With GGA-PBE, we obtain for IrPtAl2 in P4/mmm (+2% biaxial strain in the (001) plane) a DOS within ~0.2 eV of E_F of 0.275 states/eV per atom, an average band velocity magnitude at E_F of 7.472 10⁵ m/s, an E_strain of 6.716 meV atom⁻¹ and a mean in-plane stress (negative in compression) of 3.464 GPa. With GGA-PBEsol, we obtain for CsCl-type YRh (-2.25% strain applied along the [001] axis) a DOS within ~0.2 eV of E_F of 0.491 states/eV per atom, an E_strain of 1.293 meV atom⁻¹ and a σ_uniaxial (tensile > 0) of -1.772 GPa.